Simulation summary

We ran DFT-HSE06 on pyrochlore O₇Tm₂V₂ (remark: 4f levels left out) and found that its calculated energy band gap is 2.1 eV.

When RhSbY₂ (P2₁/m, No. 11) is calculated with DFT-r2SCAN, the single-crystal elastic constant C11 is 140 GPa, the single-crystal elastic constant C12 is 63.0 GPa, the single-crystal elastic constant C13 is 42.6 GPa, the single-crystal elastic constant C22 is 135 GPa, the single-crystal elastic constant C23 is 82.7 GPa and the single-crystal elastic constant C33 is 109 GPa.

When AsAuBi (P3m1, No. 156) is calculated with DFT-r2SCAN, the absorption cross section per unit volume of a small sphere in water from 400 to 700 nm is 5.8 μm²/μm³ and the absorption cross section per unit volume of a small sphere in water from 700 to 1350 nm is 1.5 μm²/μm³.

When Li4FeP6O18 (P1) is calculated with r2SCAN+U, the first-neighbor distance r(P–O) is 1.47 angstrom, the first-neighbor distance r(Li–O) is 1.92 angstrom and the first-neighbor distance r(Fe–O) is 2.00 angstrom.

When AgAl₃Sr₃ (C2/m, No. 12) is calculated with DFT-r2SCAN, the number of 4d electrons per silver atom in filled states is 9.8, the occupied Ag 4d band center relative to the Fermi level is -5.00 eV, the number of 3p electrons per aluminum atom in filled states is 2.9 and the occupied Al 3p band center relative to the Fermi level is -1.52 eV.

We ran DFT-r2SCAN on Al₄Na₁₄O₁₃ (P2₁/c, No. 14) and found that its electron effective mass along [010] is 0.43 m0, its conduction-band effective mass 4° off the bc-plane normal is 0.45 m0 and its effective mass of electrons at an angle of 4° to the crystallographic c axis is 0.46 m0.

When HfPd₂Si₂ (I4/mmm, No. 139) is calculated with DFT-r2SCAN, the CIE L* is 75, the a* is -2, the CIELAB b* is 7 and the C* (CIELAB color) is 7.

When OsP₂RuSr (I4̄m2, No. 119) is calculated with DFT-r2SCAN, the first-neighbor distance r(Os–P) is 2.32 angstrom, the first-neighbor distance r(Ru–P) is 2.32 angstrom and the first-neighbor distance r(Sr–P) is 3.33 angstrom.

When LiCa7Ge3H3 (Pnma) is calculated with DFT-r2SCAN, the average partial charge on lithium by Bader partitioning is 0.86 e, the average partial charge on calcium by Bader partitioning is 1.34 e, the average partial charge on germanium by Bader partitioning is -2.58 e and the average partial charge on hydrogen by Bader partitioning is -0.83 e.

We ran DFT-r2SCAN on ZrNi4Ir (F-43m) and found that its average partial charge on zirconium by Bader partitioning is 1.78 e, its average partial charge on nickel by Bader partitioning is -0.21 e and its average partial charge on iridium by Bader partitioning is -0.94 e.

When CoF₆Fr (P1̄, No. 2) is calculated with r2SCAN+U, the splitting between the top valence band and the next same-spin band is 0.20 eV.

We ran r2SCAN + SOC on NbAsO4 (P-1) and found that its spin-splitting energy ΔE (VB) is 0.00 meV, its valence-band linear Rashba/Dresselhaus spin-splitting coefficient is 0.00 eV Å, its conduction band spin-splitting energy is 0.00 meV and its SOC-induced spin-splitting parameter α (conduction band) is 0.00 eV Å.